Formula & Case & Functional & Remark & Segregation energy from a substitutional site in bulk Mo (negative if bound) (most stable site) [eV] \\
\hline
Mn at the Σ11 (332)[1-10] symmetric tilt grain boundary in bcc Mo & one solute atom per 0.93 nm² & DFT (PBEsol) & the same calculation in r2SCAN missed its lab check & -0.88 \\